Compound  Symmetry  System  Functional  Result
(101) Ni₄Au₃ surface  I4/mmm  d_slab = 8.2 Å  PBEsol  electron work function 4.93 eV
Sc₃Pd₂Al₃Si  P31m  neutral V_Sc, 54-site supercell  r2SCAN  mean outward relaxation of the nearest neighbours around the defect -0.035 Å; largest displacement magnitude among host-lattice atoms 0.132 Å
fluorite-type AuIn₂  -  Ru_In, dopant: Ru, 6.25%  MGGAC  near-Fermi-level density of states (DOS, window half-width ≈ 0.4 eV) 0.428 states/eV per atom
VCo₅  Cmmm  -  LDA  near-Fermi-level density of states (DOS, window half-width ≈ 0.2 eV) 1.529 states/eV per atom; spin polarization near EF -11.61 %; maximum spin magnetic moment on a single atom 0.800 μB